La incorporated on the Hf sublattice (La<sub>Hf</sub>) in ordered Hf<sub>0.5</sub>Zr<sub>0.5</sub>O<sub>2</sub> (Pc) (net spin 2 μB at charge +1 and 1 μB at charge 0) was studied in DD-r2SCAN + one-dimensional multiphonon theory with HSE06 coupling (remark: the same atoms are lower as another defect; the host also self-traps holes; from an extrapolated curve; near or past the s-wave limit, so it only shows fast capture; such values missed their lab check badly, and real capture can be far faster), where its direct MPE hole capture cross section at 300 K (initial charge 0) equals 3.8e-14 cm².
Within r2SCAN + one-dimensional multiphonon theory with HSE06 coupling, the Ca-vacancy pair (Ca<sub>Ga</sub>–Vac<sub>Ga</sub>) in beta-Ga<sub>2</sub>O<sub>3</sub> (on the Ga site with 4 O neighbours at a mean 1.84 Å and the Ga site with 6 O neighbours at a mean 2.00 Å, net spin 1 μB at charge -1 and 0 μB at charge -2) (remark: one charge is never the lowest (negative U); the carrier changes its orbital on the way; the host also self-traps holes; from an extrapolated curve; near or past the s-wave limit, so it only shows fast capture; such values missed their lab check badly, and real capture can be far faster) is found to have a direct MPE hole capture cross section at 300 K (initial charge -2) of 1.4e-12 cm².
Within r2SCAN + one-dimensional multiphonon theory with HSE06 coupling, Re on Mo's site in 2H-MoS2 (P63/mmc) (net spin 0 μB at charge +1 and 1 μB at charge 0) (remark: from an extrapolated curve; other routes probably dominate; near or past the s-wave limit, so it only shows fast capture; such values missed their lab check badly, and real capture can be far faster) is found to have an electron trapping cross-section at 300 K, direct multiphonon mechanism, trap charge +1 before capture of 9.1e-13 cm².
Cl incorporated on the O sublattice (Cl<sub>O</sub>) in cuprite (Cu<sub>2</sub>O) (net spin 1 μB at charge 0 and 0 μB at charge -1, in a metastable form at charge 0) was studied in HSE06 + one-dimensional multiphonon theory (remark: it has rearranged away from the named sites; one charge is never the lowest (negative U); one vibration describes it poorly; from an extrapolated curve; other routes probably dominate; such values missed their lab check badly, and real capture can be far faster), where its direct MPE hole capture cross section at 300 K (initial charge -1) equals 2e-17 cm², its direct MPE hole capture cross section at 150 K (initial charge -1) equals 1.6e-17 cm², its direct MPE hole capture cross section at 450 K (initial charge -1) equals 3.6e-17 cm², its direct multiphonon rate coefficient for hole capture at T = 300 K into the defect with initial charge q = -1 equals 1.7e-10 cm³/s and its apparent activation energy E<sub>σ</sub> for hole capture at charge -1, from the cross-section near 300 K equals 0.03 eV.
Within r2SCAN + one-dimensional multiphonon theory with HSE06 coupling, Ta on Ga's site in zinc-blende GaAs (F-43m) (net spin 1 μB at charge +1 and 2 μB at charge 0) (remark: from an extrapolated curve; other routes probably dominate; such values missed their lab check badly, and real capture can be far faster) is found to have a direct MPE hole capture cross section at 300 K (initial charge 0) of 3.2e-20 cm².
The Al-C pair (Al<sub>Si</sub>–C<sub>Si</sub>) in β-Si<sub>3</sub>N<sub>4</sub> (net spin 1 μB at charge 0 and 0 μB at charge -1, in a metastable form at charge 0) was studied in HSE06 + one-dimensional multiphonon theory (remark: from an extrapolated curve; near or past the s-wave limit, so it only shows fast capture; such values missed their lab check badly, and real capture can be far faster), where its direct MPE hole capture cross section at 300 K (initial charge -1) equals 2.4e-13 cm², its direct MPE hole capture cross section at 150 K (initial charge -1) equals 4.9e-13 cm², its direct MPE hole capture cross section at 450 K (initial charge -1) equals 1.6e-13 cm², its direct multiphonon rate coefficient for hole capture at T = 300 K into the defect with initial charge q = -1 equals 2.8e-06 cm³/s and its apparent activation energy E<sub>σ</sub> for hole capture at charge -1, from the cross-section near 300 K equals -0.03 eV.
Cr on Al's site in zinc-blende AlAs (F-43m) (net spin 2 μB at charge +1 and 3 μB at charge 0) was studied in HSE06 + one-dimensional multiphonon theory (remark: may be a broken-symmetry spin state; from an extrapolated curve; such values missed their lab check badly, and real capture can be far faster), where its direct MPE hole capture cross section at 300 K (initial charge 0) equals 8e-15 cm², its direct MPE hole capture cross section at 150 K (initial charge 0) equals 6.1e-15 cm², its direct MPE hole capture cross section at 450 K (initial charge 0) equals 8.4e-15 cm², its direct multiphonon rate coefficient for hole capture at T = 300 K into the defect with initial charge q = 0 equals 9.6e-08 cm³/s and its apparent activation energy E<sub>σ</sub> for hole capture at charge 0, from the cross-section near 300 K equals 0.01 eV.
An interstitial H atom (H<sub>i</sub>) in alpha-quartz GeO<sub>2</sub> (P3<sub>1</sub>21) (net spin 1 μB at charge 0 and 0 μB at charge -1) was studied in HSE06 + one-dimensional multiphonon theory (remark: one charge is never the lowest (negative U); one vibration describes it poorly; such values missed their lab check badly, and real capture can be far faster), where its electron trapping cross-section at 300 K, direct multiphonon mechanism, trap charge 0 before capture equals 3.5e-15 cm², its electron trapping cross-section at 150 K, direct multiphonon mechanism, trap charge 0 before capture equals 2.3e-16 cm², its electron trapping cross-section at 450 K, direct multiphonon mechanism, trap charge 0 before capture equals 1e-14 cm², its nonradiative electron capture coefficient at 300 K, direct multiphonon emission, for a center initially in charge state 0 equals 6.3e-08 cm³/s and its local Arrhenius activation energy of the electron-capture cross-section σ<sub>n</sub> at about 300 K, trap charge 0 before capture equals 0.08 eV.
Within DD-r2SCAN + one-dimensional multiphonon theory with HSE06 coupling, interstitial O (O<sub>i</sub>) in m-ZrO<sub>2</sub> (net spin 1 μB at charge -1 and 0 μB at charge -2) (remark: one charge is never the lowest (negative U); the host also self-traps holes; from an extrapolated curve; such values missed their lab check badly, and real capture can be far faster) is found to have a direct MPE hole capture cross section at 300 K (initial charge -2) of 1.1e-15 cm².
Within r2SCAN + one-dimensional multiphonon theory with HSE06 coupling, Li on Ga's site next to Zn on Ga's site in wurtzite GaN (P63mc) (net spin 2 μB at charge +1 and 1 μB at charge 0) (remark: the spin is unsure; from an extrapolated curve; such values missed their lab check badly, and real capture can be far faster) is found to have a direct MPE hole capture cross section at 300 K (initial charge 0) of 2.1e-18 cm².
The S-vacancy pair (S<sub>O</sub>–Vac<sub>O</sub>) in baddeleyite-type HfO<sub>2</sub> (on the O site with 3 Hf neighbours at a mean 2.08 Å and the O site with 3 Hf neighbours at a mean 2.08 Å, net spin 0 μB at charge 0 and 1 μB at charge -1, in a metastable form at charge 0) was studied in r2SCAN + one-dimensional multiphonon theory with HSE06 coupling (remark: one charge is never the lowest (negative U); from an extrapolated curve; such values missed their lab check badly, and real capture can be far faster), where its electron trapping cross-section at 300 K, direct multiphonon mechanism, trap charge 0 before capture equals 1.4e-16 cm².
An indium–oxygen divacancy (Vac<sub>In</sub>–Vac<sub>O</sub>) in bixbyite In<sub>2</sub>O<sub>3</sub> (Ia-3) (on the In site with 6 O neighbours at a mean 2.19 Å, net spin 1 μB at charge 0 and 0 μB at charge -1) was studied in HISS + one-dimensional multiphonon theory with HSE06 coupling (remark: one charge is never the lowest (negative U); the host also self-traps holes; from an extrapolated curve; near or past the s-wave limit, so it only shows fast capture; such values missed their lab check badly, and real capture can be far faster), where its direct MPE hole capture cross section at 300 K (initial charge -1) equals 1.5e-14 cm².
A vacancy of Zn in ZnTe (F-43m) (net spin 1 μB at charge -1 and 0 μB at charge -2) was studied in DD-r2SCAN + one-dimensional multiphonon theory with HSE06 coupling (remark: from an extrapolated curve; other routes probably dominate; such values missed their lab check badly, and real capture can be far faster), where its direct MPE hole capture cross section at 300 K (initial charge -2) equals 9.1e-19 cm².
Within r2SCAN + one-dimensional multiphonon theory with HSE06 coupling, the Se-Sn pair (Se<sub>Si</sub>–Sn<sub>Si</sub>) in Si (net spin 0 μB at charge +2 and 1 μB at charge +1) (remark: other routes probably dominate; such values missed their lab check badly, and real capture can be far faster) is found to have a direct MPE hole capture cross section at 300 K (initial charge +1) of 2.1e-21 cm².
The Zn-H pair (Zn<sub>Al</sub>–H<sub>i</sub>) in α-Al<sub>2</sub>O<sub>3</sub> (net spin 0 μB at charge 0 and 1 μB at charge -1, in a metastable form at charge -1) was studied in r2SCAN + one-dimensional multiphonon theory with HSE06 coupling (remark: one charge is never the lowest (negative U); one vibration describes it poorly; from an extrapolated curve; such values missed their lab check badly, and real capture can be far faster), where its electron trapping cross-section at 300 K, direct multiphonon mechanism, trap charge 0 before capture equals 1.1e-24 cm².
Within HSE06 + one-dimensional multiphonon theory, N incorporated on the O sublattice (N<sub>O</sub>) in zircon (ZrSiO<sub>4</sub>) (net spin 0 μB at charge +1 and 1 μB at charge 0) (remark: one charge is never the lowest (negative U); the same atoms are lower as another defect; a lower electronic state was found; the carrier changes its orbital on the way; one vibration describes it poorly; other routes probably dominate; such values missed their lab check badly, and real capture can be far faster) is found to have a direct MPE hole capture cross section at 300 K (initial charge 0) of 1.7e-19 cm², a direct MPE hole capture cross section at 150 K (initial charge 0) of 9.9e-23 cm², a direct MPE hole capture cross section at 450 K (initial charge 0) of 2.7e-18 cm², a direct multiphonon rate coefficient for hole capture at T = 300 K into the defect with initial charge q = 0 of 1e-12 cm³/s and an apparent activation energy E<sub>σ</sub> for hole capture at charge 0, from the cross-section near 300 K of 0.21 eV.